First-principles data

pair of neutral Se and Nb atoms in vacuum, lowest-energy state found, zero impact parameter, as a function of c.m. collision energy / scalar-relativistic LDA (remark: not checked against measurements) / r_min at 1000 eV: 0.623 Å / r_min at 3000 eV: 0.4473 Å
pair of neutral V and Xe atoms in vacuum, lowest-energy state found, zero impact parameter, as a function of c.m. collision energy / scalar-relativistic ωB97M-V (remark: not checked against measurements) / r_min at 1 eV: 2.376 Å / r_min at 3 eV: 2.091 Å / r_min at 10 eV: 1.775 Å / r_min at 30 eV: 1.474 Å / r_min at 100 eV: 1.150 Å / r_min at 300 eV: 0.877 Å
an isolated pair of neutral Sc and Ru atoms, lowest electronic state found, head-on collision, by centre-of-mass energy / scalar-relativistic LDA (remark: not checked against measurements) / r_min at 1 eV: 1.453 Å / r_min at 3 eV: 1.420 Å / r_min at 10 eV: 1.336 Å / r_min at 30 eV: 1.200 Å / r_min at 100 eV: 0.995 Å / r_min at 300 eV: 0.796 Å
Tc–Tc pair (neutral atoms, isolated), lowest-energy state found, zero impact parameter, as a function of c.m. collision energy / scalar-relativistic r2SCAN (remark: not checked against measurements) / r_min at 1000 eV: 0.679 Å / r_min at 3000 eV: 0.4812 Å
pair of neutral Ti and Rb atoms in vacuum, lowest-energy state found, zero impact parameter, as a function of c.m. collision energy / scalar-relativistic CCSD(T) (remark: not checked against measurements; less sure, as one determinant describes the pair poorly) / r_min at 1 eV: 2.398 Å / r_min at 3 eV: 2.034 Å
an isolated pair of neutral Mn and Cu atoms, lowest electronic state found, head-on collision, by centre-of-mass energy / scalar-relativistic MP2 (remark: not checked against measurements; less sure, as one determinant describes the pair poorly) / r_min at 100 eV: 0.943 Å / r_min at 1000 eV: 0.523 Å
pair of neutral Cr and Tl atoms in vacuum, lowest-energy state found, zero impact parameter, as a function of c.m. collision energy / scalar-relativistic r2SCAN (remark: not checked against measurements) / r_min at 300 eV: 0.887 Å / r_min at 1000 eV: 0.654 Å / r_min at 3000 eV: 0.4706 Å
pair of neutral Mn and W atoms in vacuum, lowest-energy state found, zero impact parameter, as a function of c.m. collision energy / scalar-relativistic Hartree-Fock (remark: not checked against measurements; lacks spin-orbit coupling, which matters here) / r_min at 10 eV: 1.653 Å / r_min at 30 eV: 1.330 Å / r_min at 100 eV: 1.055 Å
an isolated pair of neutral Cr and Cu atoms, lowest electronic state found, head-on collision, by centre-of-mass energy / scalar-relativistic MP2 (remark: not checked against measurements; less sure, as one determinant describes the pair poorly) / r_min at 3 eV: 1.677 Å / r_min at 10 eV: 1.436 Å / r_min at 30 eV: 1.193 Å / r_min at 100 eV: 0.940 Å
pair of neutral He and Lu atoms in vacuum, lowest-energy state found, zero impact parameter, as a function of c.m. collision energy / scalar-relativistic MP2 (remark: not checked against measurements; less sure, as one determinant describes the pair poorly) / r_min at 1 eV: 1.990 Å
pair of neutral Te and Xe atoms in vacuum, lowest-energy state found, zero impact parameter, as a function of c.m. collision energy / scalar-relativistic LDA (remark: not checked against measurements) / r_min at 1 eV: 2.382 Å / r_min at 3 eV: 2.185 Å / r_min at 10 eV: 1.921 Å / r_min at 30 eV: 1.643 Å / r_min at 100 eV: 1.311 Å / r_min at 300 eV: 1.022 Å
an isolated pair of neutral Y and Ag atoms, lowest electronic state found, head-on collision, by centre-of-mass energy / scalar-relativistic r2SCAN (remark: not checked against measurements) / r_min at 1000 eV: 0.682 Å / r_min at 3000 eV: 0.481 Å
pair of neutral Nb and Lu atoms in vacuum, lowest-energy state found, zero impact parameter, as a function of c.m. collision energy / scalar-relativistic CCSD(T) (remark: not checked against measurements; less sure, as one determinant describes the pair poorly) / r_min at 1 eV: 1.889 Å / r_min at 3 eV: 1.793 Å / r_min at 10 eV: 1.615 Å
pair of neutral S and Au atoms in vacuum, lowest-energy state found, zero impact parameter, as a function of c.m. collision energy / scalar-relativistic r2SCAN (remark: not checked against measurements) / r_min at 1000 eV: 0.599 Å / r_min at 3000 eV: 0.4205 Å
pair of neutral Cr and Ni atoms in vacuum, lowest-energy state found, zero impact parameter, as a function of c.m. collision energy / scalar-relativistic ωB97M-V (remark: not checked against measurements) / r_min at 1 eV: 1.750 Å / r_min at 3 eV: 1.584 Å / r_min at 10 eV: 1.363 Å / r_min at 30 eV: 1.148 Å / r_min at 100 eV: 0.916 Å / r_min at 300 eV: 0.708 Å
pair of neutral Br and Re atoms in vacuum, lowest-energy state found, zero impact parameter, as a function of c.m. collision energy / scalar-relativistic Hartree-Fock (remark: not checked against measurements; lacks spin-orbit coupling, which matters here) / r_min at 1 eV: 1.991 Å / r_min at 3 eV: 1.894 Å / r_min at 10 eV: 1.700 Å / r_min at 30 eV: 1.464 Å / r_min at 100 eV: 1.179 Å
an isolated pair of neutral Cu and Ta atoms, lowest electronic state found, head-on collision, by centre-of-mass energy / scalar-relativistic Hartree-Fock (remark: not checked against measurements; lacks spin-orbit coupling, which matters here) / r_min at 1 eV: 2.174 Å / r_min at 3 eV: 1.941 Å / r_min at 10 eV: 1.622 Å / r_min at 30 eV: 1.340 Å / r_min at 100 eV: 1.076 Å
pair of neutral O and Ge atoms in vacuum, lowest-energy state found, zero impact parameter, as a function of c.m. collision energy / scalar-relativistic ωB97M-V (remark: not checked against measurements) / r_min at 1 eV: 1.241 Å / r_min at 3 eV: 1.211 Å / r_min at 10 eV: 1.132 Å / r_min at 30 eV: 1.005 Å / r_min at 100 eV: 0.806 Å / r_min at 300 eV: 0.591 Å
pair of neutral Cr and Cs atoms in vacuum, lowest-energy state found, zero impact parameter, as a function of c.m. collision energy / scalar-relativistic LDA (remark: not checked against measurements) / r_min at 1000 eV: 0.617 Å / r_min at 3000 eV: 0.4404 Å
pair of neutral Zr and In atoms in vacuum, lowest-energy state found, zero impact parameter, as a function of c.m. collision energy / scalar-relativistic Hartree-Fock (remark: not checked against measurements) / r_min at 1000 eV: 0.696 Å / r_min at 3000 eV: 0.4912 Å
pair of neutral Sr and Y atoms in vacuum, lowest-energy state found, zero impact parameter, as a function of c.m. collision energy / scalar-relativistic Hartree-Fock (remark: not checked against measurements) / r_min at 1000 eV: 0.641 Å / r_min at 3000 eV: 0.4597 Å
an isolated pair of neutral Cd and Hf atoms, lowest electronic state found, head-on collision, by centre-of-mass energy / scalar-relativistic r2SCAN (remark: not checked against measurements) / r_min at 300 eV: 0.962 Å / r_min at 1000 eV: 0.727 Å / r_min at 3000 eV: 0.535 Å
pair of neutral Rb and Zr atoms in vacuum, lowest-energy state found, zero impact parameter, as a function of c.m. collision energy / scalar-relativistic Hartree-Fock (remark: not checked against measurements) / r_min at 1 eV: 2.726 Å / r_min at 3 eV: 2.279 Å / r_min at 10 eV: 1.873 Å / r_min at 30 eV: 1.540 Å / r_min at 100 eV: 1.196 Å / r_min at 300 eV: 0.909 Å
pair of neutral Ni and Os atoms in vacuum, lowest-energy state found, zero impact parameter, as a function of c.m. collision energy / scalar-relativistic LDA (remark: not checked against measurements; lacks spin-orbit coupling, which matters here) / r_min at 1 eV: 1.620 Å / r_min at 3 eV: 1.567 Å / r_min at 10 eV: 1.445 Å / r_min at 30 eV: 1.277 Å / r_min at 100 eV: 1.060 Å
pair of neutral Zr and Ta atoms in vacuum, lowest-energy state found, zero impact parameter, as a function of c.m. collision energy / scalar-relativistic MP2 (remark: not checked against measurements) / r_min at 300 eV: 0.932 Å / r_min at 1000 eV: 0.698 Å / r_min at 3000 eV: 0.516 Å
pair of neutral Co and Cs atoms in vacuum, lowest-energy state found, zero impact parameter, as a function of c.m. collision energy / scalar-relativistic MP2 (remark: not checked against measurements) / r_min at 100 eV: 1.083 Å / r_min at 300 eV: 0.864 Å / r_min at 1000 eV: 0.629 Å / r_min at 3000 eV: 0.452 Å
pair of neutral Mo and Cd atoms in vacuum, lowest-energy state found, zero impact parameter, as a function of c.m. collision energy / scalar-relativistic r2SCAN (remark: not checked against measurements) / r_min at 1 eV: 2.286 Å / r_min at 3 eV: 2.082 Å / r_min at 10 eV: 1.796 Å / r_min at 30 eV: 1.502 Å / r_min at 100 eV: 1.186 Å / r_min at 300 eV: 0.931 Å
an isolated pair of neutral Mg and Fe atoms, lowest electronic state found, head-on collision, by centre-of-mass energy / scalar-relativistic Hartree-Fock (remark: not checked against measurements) / r_min at 3000 eV: 0.281 Å
an isolated pair of neutral Ca and Lu atoms, lowest electronic state found, head-on collision, by centre-of-mass energy / scalar-relativistic Hartree-Fock (remark: not checked against measurements) / r_min at 1000 eV: 0.602 Å / r_min at 3000 eV: 0.4297 Å
pair of neutral Mo and Ru atoms in vacuum, lowest-energy state found, zero impact parameter, as a function of c.m. collision energy / scalar-relativistic r2SCAN (remark: not checked against measurements) / r_min at 1 eV: 1.650 Å / r_min at 3 eV: 1.598 Å / r_min at 10 eV: 1.484 Å / r_min at 30 eV: 1.327 Å / r_min at 100 eV: 1.112 Å / r_min at 300 eV: 0.904 Å
pair of neutral K and Br atoms in vacuum, lowest-energy state found, zero impact parameter, as a function of c.m. collision energy / scalar-relativistic MP2 (remark: not checked against measurements) / r_min at 1 eV: 1.975 Å / r_min at 3 eV: 1.884 Å / r_min at 10 eV: 1.680 Å / r_min at 30 eV: 1.392 Å / r_min at 100 eV: 1.063 Å / r_min at 300 eV: 0.789 Å
pair of neutral Sc and Cu atoms in vacuum, lowest-energy state found, zero impact parameter, as a function of c.m. collision energy / scalar-relativistic MP2 (remark: not checked against measurements; less sure, as one determinant describes the pair poorly) / r_min at 10 eV: 1.407 Å / r_min at 30 eV: 1.182 Å / r_min at 100 eV: 0.930 Å